{"compound": "MgBe2ZnSe2S2", "space_group": "P2", "method": "DFT-PBEsol", "longitudinal sound velocity vl (polycrystalline) [km s⁻¹]": 5.669, "transverse sound velocity vt of the polycrystalline aggregate [km s⁻¹]": 3.046, "θD^el [K]": 381.1}
{"compound": "Au3PdN", "space_group": "Pm-3m", "method": "SevenNet-l3i5 (machine-learned potential)", "longitudinal sound velocity vl (polycrystalline) [km s⁻¹]": 3.927, "transverse sound velocity vt of the polycrystalline aggregate [km s⁻¹]": 1.285, "θD^el [K]": 174.3}
{"compound": "ZnZrHfN", "space_group": "C2/m", "method": "DFT-PBEsol", "longitudinal sound velocity vl (polycrystalline) [km s⁻¹]": 5.082, "transverse sound velocity vt of the polycrystalline aggregate [km s⁻¹]": 2.812, "θD^el [K]": 375.3}
{"compound": "IrAg2Co3", "space_group": "P2/m", "method": "DFT-PBEsol", "longitudinal sound velocity vl (polycrystalline) [km s⁻¹]": 4.719, "transverse sound velocity vt of the polycrystalline aggregate [km s⁻¹]": 2.272, "θD^el [K]": 321.3}
{"compound": "Ta4NbTiC6", "space_group": "C2/m", "method": "DFT-HSE06", "longitudinal sound velocity vl (polycrystalline) [km s⁻¹]": 7.385, "transverse sound velocity vt of the polycrystalline aggregate [km s⁻¹]": 4.452, "θD^el [K]": 662.0}
{"compound": "Al9Ti2Y", "space_group": "P-3m1", "method": "DFT-PBEsol", "longitudinal sound velocity vl (polycrystalline) [km s⁻¹]": 7.285, "transverse sound velocity vt of the polycrystalline aggregate [km s⁻¹]": 4.356, "θD^el [K]": 563.9}
{"compound": "Cs2SiH6", "space_group": "Fm-3m", "method": "PET-OMAD-S (machine-learned potential)", "longitudinal sound velocity vl (polycrystalline) [km s⁻¹]": 2.820, "transverse sound velocity vt of the polycrystalline aggregate [km s⁻¹]": 1.536, "θD^el [K]": 201.4}
{"compound": "Sr4H3F5", "space_group": "P-43m", "method": "DFT-PBEsol", "longitudinal sound velocity vl (polycrystalline) [km s⁻¹]": 5.122, "transverse sound velocity vt of the polycrystalline aggregate [km s⁻¹]": 2.874, "θD^el [K]": 377.8}
{"compound": "RuSrO4F", "space_group": "C2/m", "method": "DFT-PBEsol", "longitudinal sound velocity vl (polycrystalline) [km s⁻¹]": 3.340, "transverse sound velocity vt of the polycrystalline aggregate [km s⁻¹]": 1.414, "θD^el [K]": 177.8}
{"compound": "GaRhRuZr", "space_group": "F-43m", "method": "SevenNet-l3i5 (machine-learned potential)", "longitudinal sound velocity vl (polycrystalline) [km s⁻¹]": 5.095, "transverse sound velocity vt of the polycrystalline aggregate [km s⁻¹]": 1.921, "θD^el [K]": 258.2}
{"compound": "GaZr3C", "space_group": "Pm-3m", "method": "PET-MAD-S 1.6 (machine-learned potential)", "longitudinal sound velocity vl (polycrystalline) [km s⁻¹]": 6.046, "transverse sound velocity vt of the polycrystalline aggregate [km s⁻¹]": 3.528, "θD^el [K]": 442.0}
{"compound": "PtPdSr2Ge6", "space_group": "Amm2", "method": "DFT-PBEsol", "longitudinal sound velocity vl (polycrystalline) [km s⁻¹]": 4.209, "transverse sound velocity vt of the polycrystalline aggregate [km s⁻¹]": 2.176, "θD^el [K]": 266.1}
{"compound": "AuPdTi6", "space_group": "Pm-3", "method": "EAM (force field)", "longitudinal sound velocity vl (polycrystalline) [km s⁻¹]": 4.420, "transverse sound velocity vt of the polycrystalline aggregate [km s⁻¹]": 1.600, "θD^el [K]": 206.5}
{"compound": "Cu2ZrSiGe", "space_group": "Cmcm", "method": "DFT-PBEsol", "remark": "doubtful: it relaxed to a cell whose proportions differ from the given one's by over 8%", "longitudinal sound velocity vl (polycrystalline) [km s⁻¹]": 5.577, "transverse sound velocity vt of the polycrystalline aggregate [km s⁻¹]": 2.841, "θD^el [K]": 388.0}
{"compound": "CrFe2Ti", "space_group": "P4/mmm", "method": "DFT-PBEsol", "longitudinal sound velocity vl (polycrystalline) [km s⁻¹]": 6.519, "transverse sound velocity vt of the polycrystalline aggregate [km s⁻¹]": 3.085, "θD^el [K]": 456.0}
{"compound": "PtScAs", "space_group": "F-43m", "method": "DFT-r2SCAN", "longitudinal sound velocity vl (polycrystalline) [km s⁻¹]": 4.653, "transverse sound velocity vt of the polycrystalline aggregate [km s⁻¹]": 2.345, "θD^el [K]": 292.0}